First-principles data

r²SCAN run on trigonal LiBa3Ru2O9 (P-3m1, trigonal), neutral interstitial lithium, supercell size: 30 atoms finished: DOS near E_F (about ±0.4 eV) = 0.577 states/eV per atom
PBEsol run on SrMgZnGe2 (I-4m2), neutral Ge-on-Zn antisite, 25-atom cell finished: DOS near E_F (about ±0.4 eV) = 0.362 states/eV per atom
SevenNet-l3i5+D3(BJ) (machine-learned potential) run on BaCaF2 (R-3m), (10-10) surface, 11.3 Å film finished: surface energy σ = 0.42 J m⁻²
r2SCAN+SOC run on tetragonal YCuIn5 (P4/mmm, tetragonal), neutral missing yttrium atom, supercell size: 28 atoms finished: DOS near E_F (about ±0.4 eV) = 0.429 states/eV per atom
HSE06+D3(BJ) run on monoclinic AsP3 (Pm, monoclinic), 2D sheet, number of layers: 1 (remark: doubtful) finished: EA = 3.78 eV
SevenNet-0 (machine-learned potential) run on La3Pd2CuAl3 (P31m), Gd substituting for La, 1 in 9 finished: ΔE_sub = -0.11 eV
HSE06 run on triclinic Hg6SSe2Te3 (P1, triclinic), antimony atom occupying a tellurium lattice site (site 1 of 3), sublattice concentration 1/9 finished: ΔE_sub = 1.27 eV
PBEsol run on MgCu2SnSe4 (I-42m), neutral Mg-on-Cu antisite, 32-atom cell, from the pure elements finished: defect formation enthalpy ΔH_f = -1.22 eV
HSE06 run on Ruddlesden-Popper Ba2ZrO4, hafnium atom occupying a barium lattice site, sublattice concentration 1/10 (remark: doubtful: the moment doesn't fit the electron count, so bands are partly filled on this k-mesh) finished: calculated maximum bandgap in the neighbourhood of the Fermi energy = 4.603 eV, calculated HOMO-LUMO gap = 0.000 eV, net spin magnetisation per cell = 1.5 μ_B, highest spin moment of any atom = 0.125 μ_B
HSE06 run on orthorhombic tin(IV) oxide (Pnma, orthorhombic), (100) face, thickness t = 9.2 Å finished: EA = 6.10 eV; vs experimental value: SnO2 (P42/mnm): electron affinity = 4.8 eV
vdW-DF3-opt2 run on orthorhombic SrCu2O3 (Cmmm, orthorhombic), hydrogen atom occupying an oxygen lattice site (6-fold site), sublattice concentration 1/18 finished: DOS near E_F (about ±0.4 eV) = 0.297 states/eV per atom
r²SCAN run on YInBi2 (P4/mmm) finished: mean atomic volume = 29.4 A^3/atom